When Mg2Ti6Zn in I4/mmm (spin-orbit: if heavy) is calculated with anisotropic Eliashberg theory in r2SCAN, the anisotropic Migdal–Eliashberg critical temperature Tc (r²SCAN, SOC-corrected where applicable) is 5.5 K.
We ran anisotropic Eliashberg theory in r2SCAN on Zr₂Tc₂C₃ in C2/m, #12 (spin-orbit: if heavy) and found that its anisotropic Migdal–Eliashberg critical temperature Tc (r²SCAN, SOC-corrected where applicable) is 0.0 K.
When Y₃Al₅Si in P6̄2m, #189 (spin-orbit: if heavy) is calculated with anisotropic Eliashberg theory in r2SCAN, the anisotropic Migdal–Eliashberg critical temperature Tc (r²SCAN, SOC-corrected where applicable) is 0.0 K.
When Nb₂Ru₆B in Fm3̄m, #225 (spin-orbit: if heavy) is calculated with anisotropic Eliashberg theory in r2SCAN, the anisotropic Migdal–Eliashberg critical temperature Tc (r²SCAN, SOC-corrected where applicable) is 1.2 K.
We ran anisotropic Eliashberg theory in r2SCAN on TiAl₅ in P2/m, #10 (spin-orbit: if heavy) and found that its anisotropic Migdal–Eliashberg critical temperature Tc (r²SCAN, SOC-corrected where applicable) is 0.3 K.
We ran anisotropic Eliashberg theory in r2SCAN on ScNb₂CN₂ in P3̄m1, #164 (spin-orbit: if heavy) and found that its anisotropic Migdal–Eliashberg critical temperature Tc (r²SCAN, SOC-corrected where applicable) is 10.8 K.
When ZrN in P6₃/mmc, #194 is calculated with anisotropic Eliashberg theory in r2SCAN, the anisotropic Migdal–Eliashberg critical temperature Tc (r²SCAN, SOC-corrected where applicable) is 0.0 K.
We ran anisotropic Eliashberg theory in r2SCAN on Sc₂Tc₃Ni in R3̄m, #166 (spin-orbit: if heavy) and found that its anisotropic Migdal–Eliashberg critical temperature Tc (r²SCAN, SOC-corrected where applicable) is 2.6 K.
We ran anisotropic Eliashberg theory in r2SCAN on MoTc2Ga in P42/mmc (spin-orbit: if heavy) and found that its anisotropic Migdal–Eliashberg critical temperature Tc (r²SCAN, SOC-corrected where applicable) is 2.5 K.
We ran anisotropic Eliashberg theory in r2SCAN on TiNb4Al in P4/mmm (spin-orbit: if heavy) and found that its anisotropic Migdal–Eliashberg critical temperature Tc (r²SCAN, SOC-corrected where applicable) is 9.2 K.
When trigonal BaSi2 in P-3m1 is calculated with anisotropic Eliashberg theory in r2SCAN, the anisotropic Migdal–Eliashberg critical temperature Tc (r²SCAN, SOC-corrected where applicable) is 0.1 K.
When ScTiN₂ in I4₁/amd, #141 (spin-orbit: if heavy) is calculated with anisotropic Eliashberg theory in r2SCAN, the anisotropic Migdal–Eliashberg critical temperature Tc (r²SCAN, SOC-corrected where applicable) is 5.4 K.